r²SCAN predicts that AgGe2As3 (Cc) has an average distance d_avg from As to the 4 nearest atoms of 2.497 angstrom.
GGA-PBEsol gives Ga2Al10As3P5Sb4 (Cm) an average distance d_avg from As to the 4 nearest atoms of 2.485 angstrom and an average distance d_avg from P to the 4 nearest atoms of 2.418 angstrom.